Relaxed structures from a DFT study of Ar on Ag's site at the 1/2⟨110⟩ edge dislocation in Ag (Fm-3m)

They can include metastable forms and reference structures, such as a clean host or a free molecule. Learned potentials proposed many of the starting structures, and made any amorphous part.

The defect in the dipole's cell (Ag743Ar), relaxed in PBEsol with the first 506 atoms held:
744
Lattice="44.7243 0 0 0.0742 28.0606 2.4825 0 0 9.93" pbc="T T T"
Ag 2.851 1.278 0.74
Ag 17.828 1.309 0.727
Ag 5.831 1.37 0.713
Ag 8.823 1.406 0.7
Ag 11.834 1.407 0.698
Ag 14.84 1.382 0.706
Ag 21.371 8.113 0.733
Ag 38.652 0.923 0.821
Ag 41.619 1.02 0.801
Ag 44.594 1.149 0.772
Ag 2.205 8.219 0.763
Ag 18.615 8.267 0.823
Ag 4.942 8.344 0.886
Ag 15.89 8.344 0.969
Ag 7.666 8.354 1.034
Ag 10.408 8.318 1.119
Ag 13.159 8.323 1.093
Ag 7.291 3.689 1.427
Ag 10.323 3.689 1.405
Ag 13.361 3.683 1.412
Ag 16.388 3.652 1.448
Ag 1.283 3.509 1.516
Ag 19.396 3.549 1.497
Ag 4.277 3.631 1.471
Ag 28.517 10.221 1.529
Ag 31.339 10.193 1.513
Ag 34.165 10.188 1.512
Ag 36.99 10.206 1.524
Ag 39.812 10.262 1.542
Ag 37.128 3.201 1.586
Ag 40.073 3.27 1.574
Ag 43.03 3.377 1.551
Ag 25.702 10.288 1.553
Ag 22.903 10.407 1.585
Ag 42.62 10.367 1.566
Ag 0.684 10.513 1.605
Ag 20.121 10.562 1.635
Ag 39.712 17.345 1.584
Ag 3.462 10.659 1.667
Ag 6.243 10.733 1.748
Ag 17.342 10.686 1.708
Ag 42.49 17.479 1.653
Ag 0.55 17.631 1.697
Ag 3.353 17.748 1.724
Ag 6.171 17.817 1.743
Ag 14.646 17.824 1.748
Ag 17.464 17.769 1.726
Ag 9.02 10.729 1.817
Ag 11.79 10.718 1.832
Ag 14.562 10.723 1.789
Ag 8.997 17.844 1.758
Ag 11.822 17.844 1.761
Ag 8.808 5.973 2.09
Ag 11.844 5.965 2.076
Ag 14.892 5.957 2.115
Ag 17.975 5.896 2.209
Ag 5.738 5.956 2.161
Ag 41.464 5.625 2.344
Ag 23.972 5.651 2.331
Ag 44.409 5.737 2.311
Ag 21.005 5.773 2.288
Ag 2.676 5.865 2.253
Ag 29.819 5.511 2.363
Ag 32.726 5.492 2.366
Ag 35.631 5.503 2.367
Ag 38.542 5.545 2.361
Ag 26.904 5.562 2.354
Ag 35.565 12.558 2.35
Ag 38.371 12.588 2.378
Ag 41.173 12.672 2.41
Ag 43.964 12.809 2.443
Ag 7.437 27.154 2.445
Ag 10.408 27.176 2.444
Ag 13.383 27.163 2.445
Ag 2.026 12.96 2.481
Ag 18.78 12.996 2.5
Ag 4.818 13.067 2.527
Ag 40.976 19.775 2.482
Ag 40.269 26.726 2.541
Ag 43.249 26.849 2.509
Ag 1.503 26.981 2.479
Ag 4.472 27.089 2.455
Ag 16.354 27.112 2.452
Ag 7.614 13.105 2.576
Ag 10.404 13.104 2.605
Ag 13.193 13.098 2.594
Ag 15.985 13.076 2.55
Ag 43.745 19.926 2.555
Ag 1.839 20.052 2.575
Ag 4.688 20.14 2.578
Ag 7.549 20.188 2.581
Ag 10.413 20.203 2.584
Ag 13.275 20.193 2.583
Ag 16.134 20.155 2.579
Ag 1.36 1.215 3.238
Ag 4.34 1.331 3.207
Ag 7.325 1.394 3.187
Ag 10.328 1.41 3.181
Ag 13.339 1.399 3.183
Ag 16.335 1.353 3.197
Ag 31.307 7.837 3.17
Ag 34.17 7.833 3.171
Ag 25.595 7.933 3.179
Ag 28.447 7.867 3.174
Ag 37.033 7.854 3.174
Ag 39.893 7.911 3.177
Ag 22.768 8.042 3.195
Ag 42.737 8.008 3.181
Ag 0.821 8.142 3.21
Ag 39.749 14.986 3.238
Ag 40.134 0.966 3.295
Ag 43.105 1.082 3.269
Ag 19.987 8.192 3.252
Ag 3.578 8.291 3.299
Ag 42.539 15.107 3.282
Ag 0.601 15.26 3.319
Ag 17.251 8.322 3.375
Ag 6.304 8.363 3.445
Ag 3.395 15.386 3.351
Ag 17.415 15.407 3.36
Ag 6.198 15.457 3.383
Ag 9.004 15.478 3.409
Ag 11.808 15.476 3.415
Ag 14.612 15.46 3.395
Ag 0.195 22.325 3.434
Ag 3.134 22.431 3.405
Ag 6.052 22.502 3.391
Ag 8.961 22.537 3.387
Ag 11.866 22.54 3.388
Ag 14.774 22.515 3.392
Ag 14.527 8.338 3.522
Ag 41.941 22.197 3.485
Ag 9.034 8.334 3.572
Ag 11.785 8.315 3.603
Ag 5.781 3.67 3.93
Ag 8.806 3.692 3.894
Ag 11.843 3.686 3.887
Ag 14.876 3.675 3.91
Ag 41.549 3.32 4.047
Ag 44.516 3.442 4.017
Ag 20.892 3.481 4.002
Ag 2.778 3.575 3.977
Ag 17.894 3.609 3.955
Ag 27.108 10.249 4.022
Ag 29.928 10.204 4.002
Ag 32.752 10.188 3.993
Ag 35.578 10.193 3.999
Ag 38.402 10.228 4.015
Ag 24.3 10.341 4.05
Ag 41.218 10.309 4.035
Ag 35.658 3.181 4.069
Ag 38.599 3.23 4.064
Ag 44.016 10.436 4.065
Ag 21.511 10.482 4.09
Ag 2.073 10.59 4.115
Ag 41.101 17.405 4.104
Ag 18.733 10.634 4.151
Ag 4.852 10.708 4.189
Ag 15.952 10.715 4.233
Ag 43.88 17.557 4.16
Ag 1.949 17.695 4.195
Ag 4.76 17.789 4.216
Ag 7.584 17.835 4.234
Ag 10.41 17.846 4.244
Ag 13.234 17.837 4.239
Ag 16.056 17.802 4.22
Ag 43.327 24.556 4.23
Ag 1.575 24.684 4.197
Ag 4.529 24.784 4.176
Ag 7.472 24.844 4.168
Ag 16.298 24.805 4.175
Ag 10.412 24.866 4.168
Ag 13.353 24.854 4.169
Ag 7.633 10.738 4.27
Ag 10.406 10.721 4.314
Ag 13.175 10.72 4.3
Ag 40.337 24.427 4.273
Ag 16.433 5.937 4.64
Ag 7.278 5.972 4.6
Ag 10.327 5.968 4.559
Ag 13.363 5.963 4.571
Ag 19.499 5.839 4.736
Ag 4.199 5.92 4.693
Ag 28.363 5.532 4.842
Ag 31.273 5.498 4.847
Ag 34.178 5.494 4.849
Ag 37.086 5.52 4.848
Ag 25.441 5.602 4.827
Ag 40.001 5.581 4.837
Ag 22.495 5.708 4.795
Ag 42.932 5.678 4.812
Ag 1.173 5.801 4.769
Ag 36.968 12.568 4.845
Ag 39.773 12.623 4.877
Ag 42.57 12.736 4.909
Ag 0.633 12.886 4.944
Ag 39.609 19.711 4.902
Ag 2.988 27.04 4.948
Ag 5.954 27.127 4.931
Ag 14.869 27.143 4.93
Ag 17.839 27.069 4.942
Ag 8.922 27.17 4.926
Ag 11.896 27.174 4.927
Ag 20.174 12.93 4.96
Ag 3.421 13.022 4.986
Ag 17.383 13.045 5.007
Ag 6.216 13.094 5.035
Ag 42.354 19.851 5.01
Ag 38.779 26.68 5.037
Ag 41.759 26.784 5.008
Ag 44.739 26.916 4.976
Ag 9.01 13.107 5.078
Ag 11.798 13.101 5.087
Ag 14.588 13.092 5.058
Ag 0.425 19.994 5.052
Ag 3.261 20.101 5.06
Ag 6.118 20.168 5.062
Ag 8.981 20.199 5.065
Ag 11.844 20.201 5.067
Ag 14.705 20.178 5.064
Ag 44.594 1.149 5.736
Ag 2.851 1.278 5.705
Ag 17.828 1.309 5.692
Ag 5.831 1.37 5.678
Ag 8.823 1.406 5.665
Ag 11.834 1.407 5.663
Ag 14.84 1.382 5.671
Ag 29.877 7.848 5.654
Ag 32.739 7.832 5.652
Ag 35.602 7.84 5.655
Ag 27.019 7.895 5.659
Ag 38.464 7.878 5.658
Ag 24.177 7.982 5.667
Ag 41.318 7.954 5.66
Ag 21.371 8.113 5.698
Ag 44.147 8.07 5.673
Ag 2.206 8.219 5.728
Ag 38.352 14.95 5.695
Ag 41.145 15.039 5.744
Ag 38.651 0.923 5.786
Ag 41.619 1.02 5.766
Ag 18.615 8.267 5.788
Ag 43.932 15.184 5.784
Ag 1.997 15.329 5.818
Ag 4.796 15.429 5.849
Ag 18.814 15.36 5.824
Ag 4.942 8.344 5.851
Ag 15.89 8.344 5.934
Ag 16.013 15.44 5.86
Ag 7.601 15.472 5.88
Ag 10.407 15.479 5.898
Ag 13.21 15.471 5.89
Ag 43.437 22.262 5.939
Ag 1.668 22.382 5.9
Ag 4.594 22.471 5.879
Ag 7.507 22.523 5.871
Ag 10.414 22.542 5.87
Ag 13.32 22.531 5.872
Ag 16.231 22.489 5.879
Ag 7.666 8.354 5.999
Ag 40.428 22.137 6.005
Ag 10.408 8.318 6.084
Ag 13.159 8.323 6.058
Ag 4.277 3.631 6.436
Ag 7.291 3.689 6.392
Ag 10.324 3.689 6.37
Ag 13.361 3.683 6.378
Ag 16.388 3.652 6.413
Ag 40.073 3.27 6.54
Ag 43.03 3.377 6.516
Ag 1.283 3.509 6.481
Ag 19.396 3.549 6.462
Ag 28.517 10.221 6.494
Ag 31.34 10.193 6.478
Ag 34.165 10.188 6.477
Ag 36.99 10.206 6.489
Ag 25.702 10.289 6.518
Ag 39.812 10.262 6.507
Ag 42.62 10.367 6.531
Ag 39.712 17.345 6.549
Ag 37.128 3.201 6.55
Ag 22.903 10.407 6.55
Ag 0.684 10.512 6.57
Ag 20.121 10.562 6.6
Ag 3.462 10.659 6.632
Ag 42.49 17.479 6.618
Ag 8.942 24.859 6.65
Ag 6.243 10.733 6.713
Ag 17.343 10.687 6.673
Ag 0.55 17.631 6.662
Ag 3.353 17.748 6.689
Ag 6.171 17.817 6.708
Ag 8.997 17.844 6.723
Ag 11.822 17.844 6.725
Ag 14.646 17.824 6.713
Ag 17.464 17.769 6.691
Ag 41.834 24.489 6.733
Ag 0.092 24.622 6.695
Ag 3.054 24.738 6.667
Ag 6.001 24.819 6.653
Ag 14.825 24.834 6.654
Ag 11.883 24.864 6.651
Ag 9.02 10.73 6.781
Ag 11.79 10.718 6.797
Ag 14.563 10.723 6.754
Ag 11.843 5.965 7.041
Ag 5.738 5.956 7.126
Ag 8.807 5.973 7.055
Ag 14.893 5.957 7.08
Ag 2.676 5.865 7.218
Ag 17.974 5.896 7.174
Ag 29.819 5.511 7.328
Ag 32.726 5.492 7.331
Ag 35.631 5.503 7.332
Ag 38.542 5.546 7.326
Ag 26.904 5.562 7.319
Ag 41.464 5.625 7.309
Ag 23.972 5.651 7.296
Ag 44.409 5.737 7.276
Ag 21.005 5.773 7.252
Ag 35.565 12.558 7.314
Ag 38.371 12.589 7.343
Ag 41.173 12.673 7.375
Ag 43.964 12.809 7.408
Ag 2.026 12.96 7.446
Ag 40.976 19.775 7.447
Ag 1.503 26.981 7.444
Ag 4.472 27.089 7.42
Ag 16.354 27.112 7.416
Ag 7.437 27.154 7.41
Ag 10.408 27.176 7.409
Ag 13.383 27.163 7.411
Ag 18.78 12.996 7.465
Ag 4.818 13.067 7.492
Ag 7.614 13.105 7.541
Ag 15.985 13.076 7.515
Ag 43.745 19.926 7.52
Ag 1.839 20.052 7.54
Ag 4.688 20.14 7.543
Ag 7.549 20.188 7.546
Ag 10.413 20.203 7.549
Ag 13.275 20.193 7.548
Ag 16.134 20.155 7.544
Ag 40.269 26.726 7.506
Ag 43.249 26.849 7.474
Ag 10.404 13.104 7.57
Ag 13.192 13.098 7.559
Ag 10.327 1.41 8.146
Ag 13.339 1.398 8.148
Ag 31.307 7.837 8.135
Ag 34.17 7.833 8.136
Ag 25.595 7.933 8.144
Ag 28.447 7.867 8.139
Ag 37.033 7.854 8.139
Ag 39.893 7.911 8.141
Ag 42.737 8.008 8.146
Ag 43.105 1.082 8.234
Ag 1.36 1.215 8.203
Ag 4.34 1.331 8.172
Ag 7.325 1.394 8.152
Ag 16.335 1.353 8.162
Ag 22.768 8.043 8.16
Ag 0.821 8.142 8.175
Ag 19.987 8.192 8.217
Ag 39.749 14.986 8.203
Ag 42.539 15.107 8.247
Ag 40.134 0.966 8.26
Ag 3.578 8.291 8.264
Ag 17.251 8.322 8.34
Ag 0.601 15.26 8.284
Ag 3.395 15.386 8.316
Ag 17.414 15.407 8.325
Ag 6.198 15.457 8.348
Ag 6.304 8.363 8.41
Ag 9.004 15.478 8.374
Ag 11.808 15.476 8.38
Ag 14.612 15.46 8.36
Ag 41.941 22.198 8.45
Ag 0.196 22.325 8.399
Ag 3.134 22.43 8.37
Ag 6.052 22.502 8.356
Ag 8.961 22.537 8.352
Ag 11.866 22.54 8.353
Ag 14.774 22.515 8.357
Ag 9.034 8.333 8.537
Ag 14.527 8.338 8.487
Ag 11.785 8.315 8.568
Ag 2.778 3.575 8.942
Ag 17.894 3.609 8.92
Ag 5.782 3.67 8.895
Ag 8.805 3.692 8.86
Ag 11.843 3.686 8.852
Ag 14.877 3.675 8.874
Ag 35.658 3.181 9.034
Ag 38.599 3.23 9.029
Ag 41.55 3.319 9.012
Ag 44.516 3.442 8.982
Ag 20.893 3.481 8.967
Ag 27.108 10.249 8.987
Ag 29.928 10.204 8.967
Ag 32.752 10.188 8.958
Ag 35.578 10.193 8.964
Ag 38.402 10.228 8.98
Ag 24.3 10.341 9.015
Ag 41.218 10.309 9
Ag 44.016 10.436 9.03
Ag 21.51 10.483 9.055
Ag 2.073 10.59 9.08
Ag 18.732 10.634 9.116
Ag 41.101 17.405 9.068
Ag 43.88 17.557 9.124
Ag 4.529 24.783 9.141
Ag 7.472 24.844 9.133
Ag 16.298 24.805 9.14
Ag 10.413 24.866 9.133
Ag 13.353 24.854 9.134
Ag 4.852 10.708 9.154
Ag 7.633 10.737 9.235
Ag 15.952 10.715 9.198
Ag 1.949 17.695 9.159
Ag 4.761 17.789 9.18
Ag 7.584 17.835 9.198
Ag 10.41 17.847 9.208
Ag 13.234 17.837 9.203
Ag 16.056 17.802 9.184
Ag 40.337 24.427 9.238
Ag 43.327 24.556 9.195
Ag 1.575 24.684 9.162
Ag 10.405 10.721 9.279
Ag 13.175 10.721 9.265
Ag 10.328 5.968 9.524
Ag 13.363 5.963 9.535
Ag 16.434 5.937 9.606
Ag 7.278 5.973 9.566
Ag 1.173 5.801 9.734
Ag 19.5 5.839 9.701
Ag 4.199 5.92 9.658
Ag 28.363 5.532 9.807
Ag 31.273 5.498 9.812
Ag 34.178 5.494 9.814
Ag 37.086 5.52 9.813
Ag 25.441 5.602 9.792
Ag 40.001 5.581 9.802
Ag 22.495 5.708 9.76
Ag 42.932 5.678 9.777
Ag 36.968 12.568 9.81
Ag 39.773 12.623 9.842
Ag 42.57 12.736 9.874
Ag 0.633 12.886 9.909
Ag 20.174 12.93 9.925
Ag 39.609 19.711 9.866
Ag 44.739 26.916 9.94
Ag 2.988 27.04 9.912
Ag 5.954 27.127 9.895
Ag 14.869 27.143 9.894
Ag 17.839 27.069 9.906
Ag 8.921 27.17 9.89
Ag 11.896 27.174 9.892
Ag 3.421 13.022 9.951
Ag 17.383 13.045 9.972
Ag 6.216 13.094 10
Ag 9.01 13.106 10.043
Ag 14.588 13.092 10.023
Ag 42.354 19.851 9.974
Ag 0.425 19.994 10.016
Ag 3.261 20.101 10.024
Ag 6.118 20.168 10.026
Ag 8.981 20.199 10.029
Ag 11.844 20.201 10.031
Ag 14.705 20.178 10.028
Ag 38.779 26.68 10.001
Ag 41.759 26.784 9.972
Ag 11.798 13.101 10.052
Ag 29.877 7.848 10.619
Ag 32.739 7.832 10.617
Ag 35.602 7.84 10.62
Ag 27.019 7.895 10.624
Ag 38.464 7.878 10.623
Ag 24.177 7.982 10.632
Ag 41.318 7.954 10.625
Ag 44.147 8.07 10.638
Ag 38.352 14.95 10.66
Ag 41.145 15.039 10.708
Ag 43.932 15.184 10.748
Ag 1.997 15.329 10.782
Ag 4.796 15.429 10.813
Ag 16.014 15.439 10.824
Ag 18.814 15.36 10.788
Ag 7.601 15.472 10.844
Ag 4.595 22.471 10.843
Ag 7.507 22.523 10.835
Ag 10.414 22.542 10.834
Ag 13.32 22.531 10.836
Ag 16.231 22.489 10.843
Ag 10.406 15.479 10.862
Ag 13.21 15.471 10.854
Ag 43.437 22.262 10.903
Ag 1.668 22.382 10.864
Ag 40.428 22.137 10.969
Ag 3.054 24.739 11.631
Ag 6.002 24.819 11.617
Ag 14.825 24.834 11.618
Ag 8.943 24.859 11.614
Ag 11.883 24.864 11.615
Ag 41.834 24.489 11.697
Ag 0.092 24.622 11.659
Ag 26.775 0.941 0.796
Ag 29.732 0.874 0.808
Ag 32.727 0.878 0.826
Ag 35.691 0.878 0.826
Ag 23.783 1.073 0.786
Ag 20.807 1.195 0.758
Ag 22.383 3.42 1.536
Ag 28.305 3.215 1.573
Ag 31.243 3.175 1.579
Ag 34.191 3.178 1.586
Ag 25.359 3.297 1.558
Ag 25.828 17.355 1.593
Ag 23.055 17.523 1.658
Ag 20.269 17.663 1.698
Ag 30.058 19.659 2.242
Ag 32.792 19.701 2.168
Ag 35.529 19.677 2.223
Ag 32.762 12.553 2.34
Ag 27.152 12.603 2.39
Ag 29.958 12.561 2.357
Ag 24.354 12.706 2.423
Ag 27.296 19.599 2.399
Ag 38.25 19.673 2.351
Ag 21.566 12.853 2.457
Ag 24.583 19.827 2.494
Ag 21.799 19.961 2.55
Ag 28.273 26.638 2.526
Ag 25.247 26.799 2.524
Ag 22.286 26.902 2.491
Ag 19.317 27.022 2.47
Ag 18.977 20.076 2.568
Ag 34.308 26.638 2.57
Ag 31.33 26.671 2.575
Ag 37.295 26.655 2.565
Ag 19.315 1.257 3.225
Ag 28.583 14.934 3.201
Ag 31.375 14.926 3.16
Ag 34.165 14.921 3.156
Ag 36.956 14.929 3.189
Ag 25.786 15.007 3.25
Ag 28.254 0.904 3.282
Ag 31.219 0.86 3.294
Ag 34.208 0.869 3.311
Ag 37.174 0.896 3.309
Ag 25.287 0.996 3.268
Ag 22.299 1.128 3.255
Ag 22.997 15.147 3.288
Ag 20.212 15.298 3.325
Ag 23.528 22.243 3.435
Ag 20.594 22.359 3.415
Ag 17.68 22.453 3.399
Ag 26.49 22.091 3.595
Ag 38.907 22.091 3.567
Ag 32.859 22.064 3.686
Ag 35.854 22.056 3.655
Ag 29.903 22.056 3.768
Ag 32.779 17.302 3.928
Ag 23.875 3.352 4.03
Ag 30.006 17.293 3.971
Ag 35.549 17.291 3.956
Ag 38.325 17.307 4.027
Ag 26.833 3.248 4.051
Ag 29.775 3.186 4.061
Ag 32.714 3.167 4.064
Ag 27.226 17.297 4.059
Ag 24.443 17.438 4.111
Ag 21.665 17.597 4.162
Ag 18.869 17.721 4.194
Ag 25.167 24.474 4.245
Ag 22.189 24.607 4.21
Ag 19.237 24.719 4.189
Ag 28.216 24.321 4.25
Ag 37.343 24.354 4.32
Ag 31.329 24.365 4.356
Ag 34.338 24.353 4.35
Ag 31.42 19.698 4.67
Ag 34.164 19.695 4.666
Ag 34.164 12.55 4.824
Ag 31.36 12.555 4.827
Ag 28.678 19.688 4.761
Ag 36.892 19.665 4.765
Ag 25.751 12.648 4.888
Ag 28.555 12.578 4.855
Ag 22.959 12.776 4.922
Ag 25.95 19.72 4.938
Ag 23.193 19.892 5.01
Ag 20.39 20.023 5.042
Ag 29.77 26.623 5.013
Ag 26.781 26.694 4.992
Ag 23.778 26.833 4.988
Ag 20.802 26.963 4.965
Ag 17.556 20.119 5.056
Ag 32.81 26.64 5.059
Ag 35.806 26.641 5.055
Ag 32.772 14.92 5.634
Ag 23.796 1.059 5.742
Ag 20.809 1.193 5.722
Ag 29.979 14.925 5.661
Ag 35.56 14.921 5.65
Ag 27.183 14.958 5.713
Ag 26.769 0.943 5.765
Ag 29.737 0.871 5.779
Ag 32.707 0.854 5.78
Ag 35.689 0.876 5.793
Ag 24.39 15.071 5.753
Ag 21.605 15.227 5.789
Ag 24.978 22.167 5.943
Ag 22.056 22.302 5.905
Ag 19.135 22.409 5.886
Ag 28.156 22.082 6.061
Ag 37.375 22.065 6.097
Ag 31.377 22.06 6.177
Ag 34.34 22.06 6.163
Ag 31.397 17.297 6.419
Ag 34.165 17.296 6.417
Ag 28.306 3.213 6.539
Ag 31.245 3.173 6.544
Ag 34.185 3.169 6.548
Ag 25.356 3.297 6.524
Ag 22.386 3.415 6.499
Ag 28.617 17.301 6.486
Ag 36.935 17.291 6.47
Ag 25.833 17.368 6.566
Ag 23.057 17.522 6.622
Ag 20.269 17.664 6.661
Ag 26.683 24.402 6.709
Ag 23.676 24.543 6.706
Ag 20.711 24.666 6.681
Ag 17.764 24.767 6.663
Ag 29.752 24.332 6.76
Ag 35.841 24.347 6.821
Ag 32.823 24.358 6.84
Ag 38.844 24.382 6.779
Ag 32.792 19.7 7.137
Ag 30.047 19.671 7.176
Ag 35.53 19.678 7.188
Ag 32.763 12.549 7.305
Ag 29.958 12.561 7.322
Ag 27.324 19.694 7.341
Ag 38.251 19.672 7.316
Ag 27.153 12.604 7.356
Ag 24.354 12.705 7.388
Ag 21.565 12.852 7.421
Ag 19.318 27.021 7.434
Ag 24.58 19.814 7.459
Ag 21.798 19.961 7.513
Ag 18.977 20.076 7.532
Ag 31.273 26.617 7.514
Ag 34.306 26.633 7.539
Ag 28.274 26.675 7.469
Ag 37.295 26.654 7.531
Ag 25.283 26.761 7.47
Ag 22.291 26.898 7.458
Ag 31.381 14.918 8.123
Ag 34.166 14.922 8.121
Ag 25.283 1 8.236
Ag 22.301 1.127 8.215
Ag 19.316 1.257 8.19
Ag 28.582 14.936 8.165
Ag 36.956 14.929 8.153
Ag 25.785 15.007 8.214
Ag 28.254 0.899 8.253
Ag 31.223 0.861 8.26
Ag 34.198 0.861 8.267
Ag 37.171 0.894 8.273
Ag 22.995 15.142 8.252
Ag 20.211 15.298 8.289
Ag 26.457 22.113 8.373
Ag 23.515 22.239 8.403
Ag 20.591 22.358 8.373
Ag 17.679 22.452 8.362
Ag 29.795 22.057 8.506
Ag 38.908 22.091 8.531
Ag 35.852 22.056 8.612
Ag 32.828 22.064 8.659
Ag 30.022 17.27 8.922
Ag 32.783 17.309 8.893
Ag 35.55 17.291 8.921
Ag 26.834 3.249 9.015
Ag 29.776 3.187 9.024
Ag 32.716 3.169 9.028
Ag 23.873 3.354 8.995
Ag 27.218 17.307 9.006
Ag 38.324 17.307 8.992
Ag 24.436 17.432 9.073
Ag 21.664 17.596 9.127
Ag 18.869 17.721 9.159
Ag 28.201 24.406 9.15
Ag 25.185 24.466 9.199
Ag 22.189 24.607 9.173
Ag 19.235 24.719 9.153
Ag 31.257 24.324 9.297
Ag 34.331 24.346 9.309
Ag 37.345 24.353 9.284
Ag 31.403 19.722 9.629
Ag 34.158 19.697 9.629
Ag 28.691 19.586 9.72
Ag 36.89 19.667 9.729
Ag 28.555 12.576 9.82
Ag 31.361 12.553 9.793
Ag 34.165 12.55 9.79
Ag 25.752 12.647 9.854
Ag 22.959 12.776 9.887
Ag 25.943 19.728 9.883
Ag 23.784 26.83 9.943
Ag 20.801 26.963 9.927
Ag 23.19 19.891 9.975
Ag 20.389 20.022 10.008
Ag 17.556 20.118 10.019
Ag 29.771 26.623 9.994
Ag 32.786 26.617 10.001
Ag 35.801 26.637 10.017
Ag 26.775 26.704 9.967
Ag 29.982 14.92 10.625
Ag 32.772 14.922 10.598
Ag 35.559 14.923 10.616
Ag 27.185 14.958 10.674
Ag 24.389 15.07 10.716
Ag 21.605 15.226 10.754
Ag 24.936 22.171 10.892
Ag 22.025 22.301 10.869
Ag 19.127 22.41 10.852
Ar 28.188 22.118 11.061
Ag 31.412 22.062 11.149
Ag 34.375 22.058 11.117
Ag 37.384 22.066 11.059
Ag 31.399 17.295 11.381
Ag 34.164 17.299 11.382
Ag 36.936 17.291 11.436
Ag 28.623 17.283 11.45
Ag 20.708 24.669 11.646
Ag 17.765 24.769 11.629
Ag 38.844 24.383 11.746
Ag 23.663 24.546 11.669
Ag 26.589 24.47 11.724
Ag 35.843 24.35 11.784
Ag 29.883 24.411 11.814
Ag 32.838 24.36 11.794
